{"compound": "ScZrRuCo", "space_group": "F-43m", "method": "BEEF-vdW", "remark": "doubtful: it includes the strain energy of another functional's geometry", "formation energy [eV/atom]": -0.5}
{"compound": "Rh6Al2B", "space_group": "Fm-3m", "method": "SCAN+rVV10", "remark": "doubtful: it includes the strain energy of another functional's geometry", "formation energy [eV/atom]": -0.6}
{"compound": "ZrBr2", "space_group": "R-3", "method": "HSE06", "remark": "doubtful: it includes the strain energy of another functional's geometry", "formation energy [eV/atom]": -1.4, "experiment": "ZrBr2 (phase not stated): formation enthalpy -404.6 kJ/mol"}
{"compound": "chalcopyrite MgSiP2", "space_group": "I-42d", "method": "r²SCAN+D3(BJ)", "formation energy [eV/atom]": -0.5}